DFT results

Crystal; Space group; Theory; Result; experiment
CuZnScTe3; C2/m; r²SCAN; "calculated density 5.77 g cm⁻³; formation energy with respect to competing phases 24 meV per atom; cohesive energy E_c 3.49 eV/atom"; -
CuBr2 (copper(II) bromide); C2/m; r²SCAN+rVV10; "calculated density 4.93 g cm⁻³; formation energy with respect to competing phases -87 meV per atom; cohesive energy E_c 2.79 eV/atom"; density = 4.77 g/cm³ (monoclinic), cohesive energy = 169 kcal/mol (298 K)
HfGeSe3; Pnma; r²SCAN+rVV10; "calculated density 6.24 g cm⁻³; formation energy with respect to competing phases 14 meV per atom; cohesive energy E_c 4.78 eV/atom"; -
ordered Hf0.5Ti0.5N; P4/mmm; r²SCAN+rVV10; "calculated density 9.96 g cm⁻³; formation energy with respect to competing phases 48 meV per atom; cohesive energy E_c 7.27 eV/atom; N(E_F) 0.39 per eV per atom"; -
Hf3ZrBN3; R3m; r²SCAN; "calculated density 11.46 g cm⁻³; formation energy with respect to competing phases 84 meV per atom; cohesive energy E_c 7.27 eV/atom; N(E_F) 0.22 per eV per atom"; -
Fe3Pd8; C2/m; r²SCAN; "calculated density 10.71 g cm⁻³; formation energy with respect to competing phases 7 meV per atom; cohesive energy E_c 4.40 eV/atom; N(E_F) 0.48 per eV per atom"; -
CuTi2O2(PO4)2; P2_1/c; r²SCAN+U; "calculated density 3.73 g cm⁻³; formation energy with respect to competing phases -6 meV per atom"; density = 3.71 g/cm³ (α, powder)
CaNdAl3O7; Cmm2; r²SCAN; "calculated density 4.07 g cm⁻³; formation energy with respect to competing phases 16 meV per atom"; CaNdAl3O7 (melilite type, P-421m): density = 4.034 g/cm³
B20 PdGa; -; r²SCAN; "calculated density 9.92 g cm⁻³; formation energy with respect to competing phases -75 meV per atom; cohesive energy E_c 4.13 eV/atom; N(E_F) 0.26 per eV per atom"; -
Cu2ZnGeTe4; I-42m; r²SCAN+rVV10; "calculated density 6.01 g cm⁻³; formation energy with respect to competing phases 14 meV per atom; cohesive energy E_c 3.21 eV/atom; N(E_F) 0.04 per eV per atom"; density = 6.067 g/cm³ (stannite, 300 K, X-ray)
BiGaSe3; P2_1/m; r²SCAN+rVV10; "calculated density 5.90 g cm⁻³; formation energy with respect to competing phases 52 meV per atom; cohesive energy E_c 3.25 eV/atom"; -
ZrSeS; P3m1; rev-vdW-DF2; "calculated density 4.70 g cm⁻³; formation energy with respect to competing phases -1 meV per atom"; -